tetragonal Zr2FeZn [P4/mmm]
functional: HSE06
remark: doubtful: the run may have ended in a false, metastable or unconverged electronic or spin state; without LO-TO splitting
highest Γ-point phonon frequency: 186 cm⁻¹

CaScTaAu2 [I-4m2]
functional: r2SCAN
DOS near EF (about ±0.2 eV): 0.982 states/eV per atom
unscreened plasma energy averaged over polarisation directions: 1.677 eV
intraband plasma frequency ωp (E ∥ ab): 1.659 eV
c-axis Drude plasma frequency: 1.713 eV
directionally averaged resistivity–mean free path product: 44.24 10⁻¹⁶ Ω m²
ab-plane ρ × λ: 46.08 10⁻¹⁶ Ω m²

tetragonal BaSrTe2 [P4/mmm]
functional: PET-OMAD-S (machine-learned potential)
κl,avg (300 K): 4.901 W/mK
basal-plane (⊥ c) lattice thermal conductivity at T = 300 K: 5.177 W/mK
c-axis lattice thermal conductivity at 300 K: 4.350 W/mK
directionally averaged lattice thermal conductivity at 300 K without isotope scattering: 4.977 W/mK

tetragonal Rb2MoF4Br2 [I4/mmm]
functional: LDA
net magnetic moment μ: 0.2 Bohr magnetons per atom